First-principles data

## clean RuAl(110) surface, Cl atom (bonded to Al and 2 Ru of the surface) of reacted TaCl5 (split into Cl4Ta (on Al and Ru) and Cl (on Al and Ru)), at a coverage of 1.00/nm²
PBEsol ΔSCF on r²SCAN+rVV10 geometries results
remark: its lab check passed, but had no case like this; other products may be lower
binding energy of the Cl 2p3/2 photoemission line (zero at the Fermi level, calibrated using one measured line): 198.99 eV

## methylated amorphous SiO<sub>2</sub> with 2.8 Si-CH<sub>3</sub>/nm² and 1.4 OH/nm² (model of SiOCH), reaction O-H* + Ta(NMe2)5 → O-Ta(NMe2)4* + HNMe2 (Ta(NMe2)5 = pentakis(dimethylamido)tantalum), 1.45 nm² supercell, gas pressure 10 Pa
transition-state theory on rev-vdW-DF2//r²SCAN+rVV10 results
remark: this method missed its lab check on sticking probabilities; one patch of a glass that a learned potential made; the slab may have a lower form
log10 of the site-normalised net rate (s⁻¹) at 150 °C, parallel reactions not considered: 4.1
log10 of the site-normalised net rate (s⁻¹) at 250 °C, parallel reactions not considered: 4.0
log10 of the site-normalised net rate (s⁻¹) at 350 °C, parallel reactions not considered: 3.9
log10 of the site-normalised net rate (s⁻¹) at 450 °C, parallel reactions not considered: 3.4